RPBE on r2SCAN geometries predicts that substitutional Pt on the Al sublattice at an anti-phase boundary on (112) in ruthenium aluminide (Pm-3m) (R = 1/2[11-1], after in-plane sliding away from the ideal structure) (remark: not checked against measurements; may be too low, as whole planes slid) has a ΔE_seg (site adjacent to the fault plane, nearest position, negative = segregation favored) of -0.972 eV.
HSE06 on r2SCAN geometries (VASP) predicts that Cd substituting for Ga at the (111) coherent twin boundary in gallium arsenide (F-43m) (rotation twin, q = -1) (remark: not checked against measurements; uncertain by about 0.005 eV from the potential step across the fault) has a dopant segregation energy at the site closest to the fault plane, taken from the side of the polar fault with the lower dopant energy, negative values meaning segregation is favored of -0.025 eV.
RPBE on r2SCAN geometries predicts that Mn substituting for Mo at the (112) coherent twin boundary in molybdenum (Im-3m) (remark: not checked against measurements) has a ΔE_seg (site adjacent to the fault plane, nearest position, negative = segregation favored) of -0.077 eV and a minimum segregation energy among sites near the fault, negative if attractive of -0.151 eV.
RPBE on r2SCAN geometries predicts that Li on Pt's site at the intrinsic stacking fault on (111) in Pt (Fm-3m) (remark: not checked against measurements) has a ΔE_seg (site adjacent to the fault plane, nearest position, negative = segregation favored) of 0.025 eV and a minimum segregation energy among sites near the fault, negative if attractive of -0.043 eV.
PBEsol on r2SCAN geometries gives Fe substituting for Ti at the I2 intrinsic stacking fault on (0001) in titanium (P6₃/mmc) (remark: not checked against measurements) a ΔE_seg (site adjacent to the fault plane, nearest position, negative = segregation favored) of -0.132 eV.
r2SCAN+rVV10 on rescaled rev-vdW-DF2 geometries gives the Mo_Co defect 0.1 Å beneath the Co/Si-terminated (100) surface of CoSi (remark: the same calculation in rev-vdW-DF2 missed its lab check on pure metals; the slab may have a lower magnetic state) a solute segregation energy (zero at the corresponding site 4.3 Å deep, negative where this site is more stable) of -0.92 eV.
PBEsol on r2SCAN geometries predicts that La substituting for W at the unstable stacking fault for 1/2[11-1] slip on (112) in tungsten (Im-3m) (remark: not checked against measurements) has a ΔE_seg (site adjacent to the fault plane, nearest position, negative = segregation favored) of -1.664 eV.
r2SCAN+rVV10 on rescaled rev-vdW-DF2 geometries predicts that one carbon atom incorporated in delta-phase Ni₂Si at the nickel lattice site 0.7 Å below the (100) surface terminated by nickel (cell edges b₀ < a₀ < c₀, C sits off the site in the optimized structure) (remark: the same calculation in rev-vdW-DF2 missed its lab check on pure metals) has a solute segregation energy (zero at the corresponding site 3.8 Å deep, negative where this site is more stable) of -0.33 eV.
r2SCAN meta-GGA gives interstitial N atom at an intrinsic stacking fault (ISF) on (111) in copper (Fm-3m) (remark: not checked against measurements) a minimum segregation energy over the fault sites (E_seg < 0 when bound) of -0.240 eV.
PBEsol on r2SCAN geometries predicts that Si on N's site at the I2 stacking fault on (0001) in GaN (P63mc) (charge -1) (remark: not checked against measurements) has a dopant segregation energy at the site closest to the fault plane, taken from the side of the polar fault with the lower dopant energy, negative values meaning segregation is favored of -0.011 eV and a minimum segregation energy over sites near the planar fault, for the side of the polar fault on which the defect has the lower energy, negative if bound to the fault of -0.043 eV.
r2SCAN (VASP) predicts that interstitial Cu atom at an intrinsic stacking fault (ISF) on (111) in gallium phosphide (F-43m) (charge state +1) (remark: not checked against measurements; uncertain by about 0.005 eV from the potential step across the fault) has a minimum segregation energy over sites in the planar fault, for the side of the polar fault on which the defect has the lower energy, negative if bound to the fault of 0.026 eV and a minimum segregation energy over sites near the planar fault, for the side of the polar fault on which the defect has the lower energy, negative if bound to the fault of -0.014 eV.
RPBE on rescaled r2SCAN geometries (VASP) gives W substituting for Ru at an intrinsic stacking fault (ISF) on (111) in ruthenium (Fm-3m) (remark: not checked against measurements) a ΔE_seg (site adjacent to the fault plane, nearest position, negative = segregation favored) of 0.032 eV and a minimum segregation energy among sites near the fault, negative if attractive of -0.011 eV.
r2SCAN meta-GGA predicts that Bi on N's site at the coherent twin boundary on (111) in BN (F-43m) (a rotation twin, charge 0) (remark: not checked against measurements) has a ΔE_seg (site adjacent to the fault plane, nearest position, negative = segregation favored) of -0.422 eV and a Δγ per 1% of sites (dilute random solution estimate) of -5.0 mJ/m².
PBEsol on r2SCAN geometries predicts that Mn substituting for Ta at the (112) coherent twin boundary in tantalum (Im-3m) (after shear displacement parallel to the boundary plane, starting from the ideal structure) (remark: not checked against measurements; the reference site may not be converged; this method finds another magnetic state) has a ΔE_seg (site adjacent to the fault plane, nearest position, negative = segregation favored) of 0.084 eV.
HSE06 on r2SCAN geometries predicts that substitutional In on the Si sublattice at an anti-phase boundary on (110) in silicon carbide (F-43m) (after a lateral shift from the ideal structure, charge state -1) (remark: not checked against measurements; the reference site may not be converged) has a ΔE_seg (site adjacent to the fault plane, nearest position, negative = segregation favored) of 0.328 eV and a minimum segregation energy among sites near the fault, negative if attractive of -0.241 eV.
HSE06 on r2SCAN geometries (VASP) predicts that Mg substituting for Al at an intrinsic stacking fault (ISF) on (111) in aluminum phosphide (F-43m) (charge state -1) (remark: not checked against measurements; uncertain by about 0.005 eV from the potential step across the fault) has a dopant segregation energy at the site closest to the fault plane, taken from the side of the polar fault with the lower dopant energy, negative values meaning segregation is favored of -0.011 eV and a minimum segregation energy over sites near the planar fault, for the side of the polar fault on which the defect has the lower energy, negative if bound to the fault of -0.021 eV.